Calculated properties

When ilmenite cadmium metastannate (R-3) is calculated with DFT-PBEsol, the crystallographic density Dx is 7.173 g/cm^3, the average distance from each atom to its closest neighbor is 2.088 angstrom, the unit cell dimension a is 5.475 angstrom, the length of lattice vector c is 14.94 angstrom and the shortest distance between tin and a neighbouring atom is 2.055 angstrom. Experimentally, it has a = 5.453, c = 14.96 Å (ilmenite, 298 K). Experimentally, CdSnO3 (perovskite type, Pnma) has a density of 7.615 g/cm³ (X-ray cell volume).